We ran r2SCAN molecular dynamics on the recoil ejection of Hf from the surface of hydroxylated monoclinic HfO2(001), 7.6 bridging OH groups per square nanometre (kick along the outward normal to the Hf atom, which has 6 Hf-O bonds to the surface and lies 1.70 Å below the highest atom, 1.06 nm² cell at 0 K, one trajectory after a recoil of 12.63 eV) (remark: may be off, as the trajectory didn't conserve energy well) and found that its PE gain (t = 14.8 fs) is 1.90 eV, its PE gain (t = 31.3 fs) is 3.97 eV, its PE gain (t = 50.8 fs) is 5.81 eV, its PE gain (t = 73.3 fs) is 7.24 eV, its PE gain (t = 103.3 fs) is 8.68 eV and its PE gain (t = 145.3 fs) is 8.91 eV.